DFT results

DFT-r2SCAN gives a random solid solution of Ca0.75Y0.25Mn2Ge2 [I4/mmm] a site-averaged size of the atomic-sphere spin moment on manganese of 3.62 μ_B.

r2SCAN with HSE06 band edges gives tantalum substituting for zirconium (Ta_{Zr}) in zirconium diphosphate [Pnnm] (remark: further charges may be stable; The perfect crystal gains by a distortion that a defect or a carrier set off in another calculation, so it is probably unstable at 0 K, and these numbers are for the undistorted form) an emission FWHM at 300 K for hole capture in charge state 0 of 0.88 eV.

DFT-r2SCAN predicts that a (10-11)-oriented surface of CuGePSe [R3m] (terminated by half a layer of Ge over P and, on the other side, terminated by half a layer of Ge over Se) has a surface energy γ̄ (mean of top and bottom surfaces) of 0.67 J/m2 and an average isotropic surface stress (positive = tensile) of 0.8 N/m.

DFT-r2SCAN predicts that Gd2Ti2O7 [C2/m] has an average volume per atom of 15.2 A^3/atom.

r2SCAN with HSE06 band edges predicts that scandium substituting for magnesium (Sc_{Mg}) in dimagnesium carbide [Fm-3m] (under the most favorable growth conditions for the defect) has a midgap formation energy of -0.14 eV.

r2SCAN with HSE06 band edges gives the gallium vacancy (V_{Ga}) in Sr2CuGaO3S [P4/nmm] (under the most favorable growth conditions for the defect) (remark: further charges may be stable) a midgap formation energy of 1.80 eV.

r2SCAN+rVV10 predicts that AgCuI2Br6 [P-1] has an E_exf per unit area of 20.3 meV/Å^2, an E_exf of 109 meV atom⁻¹ and a depth of the monolayer valence band maximum below the vacuum level of 6.54 eV.

r2SCAN with HSE06 band edges predicts that the strontium self-interstitial (Sr_{i}) in Sr2TeF2 [I4/mmm] (remark: further charges may be stable) has an unpaired-electron count n_unp at a net charge of +2 of 0.00, an unpaired-electron count n_unp at a net charge of +1 of 1 and an unpaired-electron count n_unp at a net charge of 0 of 2.